Calculated properties

CuAuSn (I4/mmm) by r²SCAN => real relative permittivity (n² − k²) at 633 nm -23, imaginary dielectric function ε2(633 nm) 18
hexagonal ZnPdZr (P63/mmc) by r²SCAN => real relative permittivity (n² − k²) at 633 nm -1.6, imaginary dielectric function ε2(633 nm) 24
orthorhombic GaSc3O (Cmcm) by r²SCAN => real relative permittivity (n² − k²) at 633 nm 3.1, imaginary dielectric function ε2(633 nm) 13
monoclinic Y6GeTe2Se3 (C2/m) by r2SCAN+rVV10 => real relative permittivity (n² − k²) at 633 nm 2.9, imaginary dielectric function ε2(633 nm) 4.6
orthorhombic Pt2Fe (Cmcm) by r²SCAN => real relative permittivity (n² − k²) at 633 nm -5.1, imaginary dielectric function ε2(633 nm) 33
tetragonal Sr4GeP (P4/mmm) by r²SCAN => real relative permittivity (n² − k²) at 633 nm 8.6, imaginary dielectric function ε2(633 nm) 5.7
tetragonal Cu6SrAs4 (I4/mmm) by r²SCAN => real relative permittivity (n² − k²) at 633 nm -0.35, imaginary dielectric function ε2(633 nm) 9.4
tetragonal Zn5CuPt2 (I4/mmm) by r²SCAN => real relative permittivity (n² − k²) at 633 nm -21, imaginary dielectric function ε2(633 nm) 11
cubic Ga5MgO8 (F-43m) by r²SCAN => real relative permittivity (n² − k²) at 633 nm 0.00, imaginary dielectric function ε2(633 nm) 1.8
monoclinic Zn3Ca3Si (C2/m) by r²SCAN => real relative permittivity (n² − k²) at 633 nm -1.4, imaginary dielectric function ε2(633 nm) 15
hexagonal Hg3Dy (P63/mmc) by r²SCAN => real relative permittivity (n² − k²) at 633 nm -14, imaginary dielectric function ε2(633 nm) 14
orthorhombic Zn3Pt4Ti (Pmma) by r²SCAN => real relative permittivity (n² − k²) at 633 nm 0.76, imaginary dielectric function ε2(633 nm) 21
tetragonal Au4CuCa2Si3 (P-4m2) by r²SCAN => real relative permittivity (n² − k²) at 633 nm -5.4, imaginary dielectric function ε2(633 nm) 14
Cu2Au2Bi (P4/mbm) by r²SCAN => real relative permittivity (n² − k²) at 633 nm -10, imaginary dielectric function ε2(633 nm) 24
orthorhombic MoW2Nb3 (Cmmm) by r²SCAN => real relative permittivity (n² − k²) at 633 nm -4.3, imaginary dielectric function ε2(633 nm) 19
HfOsSi (P-62m) by r²SCAN => real relative permittivity (n² − k²) at 633 nm 8.5, imaginary dielectric function ε2(633 nm) 11
Sc2Pd9Te (P4/mmm) by r²SCAN => real relative permittivity (n² − k²) at 633 nm 10, imaginary dielectric function ε2(633 nm) 27
tetragonal Sn4Ga4Sr (P42/nmc) by r²SCAN => real relative permittivity (n² − k²) at 633 nm -26, imaginary dielectric function ε2(633 nm) 32
monoclinic Sn2CuPdLa (P21/m) by r²SCAN => real relative permittivity (n² − k²) at 633 nm -2.5, imaginary dielectric function ε2(633 nm) 15
monoclinic In7Pt4Ca3 (C2/m) by r²SCAN => real relative permittivity (n² − k²) at 633 nm -13, imaginary dielectric function ε2(633 nm) 17
Ba2Au3InBi4 (P-4m2) by r2SCAN+rVV10 => real relative permittivity (n² − k²) at 633 nm 0.67, imaginary dielectric function ε2(633 nm) 18
LaNiIn5 (P4/mmm) by r²SCAN => real relative permittivity (n² − k²) at 633 nm -8.8, imaginary dielectric function ε2(633 nm) 28
CsPo2O6 (Fd-3m) by r²SCAN => real relative permittivity (n² − k²) at 633 nm 2.5, imaginary dielectric function ε2(633 nm) 0.78
Zr5Rh2In4 (Pbam) by r²SCAN => real relative permittivity (n² − k²) at 633 nm 1.3, imaginary dielectric function ε2(633 nm) 24
Hf2Zr3Rh3 (Immm) by r²SCAN => real relative permittivity (n² − k²) at 633 nm -6.5, imaginary dielectric function ε2(633 nm) 20
tetragonal GaRu5Hf2Si2 (P4/mbm) by r²SCAN => real relative permittivity (n² − k²) at 633 nm 14, imaginary dielectric function ε2(633 nm) 20
trigonal Bi6RhBa2 (P-3m1) by r2SCAN+rVV10 => real relative permittivity (n² − k²) at 633 nm -6.3, imaginary dielectric function ε2(633 nm) 23
Tb2Ni2In (Cmmm) by r²SCAN => real relative permittivity (n² − k²) at 633 nm -5.3, imaginary dielectric function ε2(633 nm) 17
CaY5Sb6 (C2/m) by r2SCAN+rVV10 => real relative permittivity (n² − k²) at 633 nm 5.2, imaginary dielectric function ε2(633 nm) 8.7
monoclinic Au2Pd5La4 (P2/m) by r²SCAN => real relative permittivity (n² − k²) at 633 nm 3.0, imaginary dielectric function ε2(633 nm) 12
orthorhombic In5Y6Li (Cmmm) by r²SCAN => real relative permittivity (n² − k²) at 633 nm -0.03, imaginary dielectric function ε2(633 nm) 24
hexagonal Ga3AuY3Ge2 (P-62m) by r²SCAN => real relative permittivity (n² − k²) at 633 nm 5.1, imaginary dielectric function ε2(633 nm) 22